r2SCAN+rVV10 run on YScIr in Pnma, no. 62, (001) facet, 12.8 Å film finished: density of states N(E) averaged over approximately EF ± 0.2 eV = 0.881 states/eV per atom